Simulation summary

Within r²SCAN, Zn on Zr's site in HfZrO4 (space group P21) (an ordered alloy) is found to have a Q_Bader(Zn), q = 0 of 1.40 e and a Q_Bader(Zn), q = -2 of 1.40 e.